Simulation summary

We ran r2SCAN+rVV10 on the reaction C3H9OSi* + H2 → C3H10OSi + H* at a full inhibitor layer of (dimethylamino)trimethylsilane (bound by SiMe3(NMe2) + H* → SiC3H9* + C2H7N; 2.7 per nm²) on amorphous WO3 with 4.1 OH per nm² (a model of tungsten's native oxide) (1.46 nm² cell) (remark: one patch of a glass that a learned potential made) and found that its length of the new H-W bond in the product is 1.74 Å.